First-principles data

compound & symmetry & functional & remark & formation energy [eV per atom] & measured \\
\hline
ordered Ga$_{0.6}$Al$_{0.4}$P$_{0.2}$As$_{0.8}$ & Cm, No. 8 & PBE+D3 & doubtful: it includes the strain energy of another functional's geometry & -0.42 & - \\
GaCl$_{2}$ (gallium dichloride) & Pnna, No. 52 & PBEsol & - & -1.04 & formation enthalpy -168.2 kcal/mol for Ga2Cl4, or -1.216 eV/atom \\
ordered PdGe$_{0.5}$Si$_{0.5}$ & Pmc2$_{1}$, No. 26 & r²SCAN & doubtful: it includes the strain energy of another functional's geometry & -0.45 & - \\
CuHg$_{3}$S$_{4}$ & Pmm2, No. 25 & PBEsol & - & -0.15 & - \\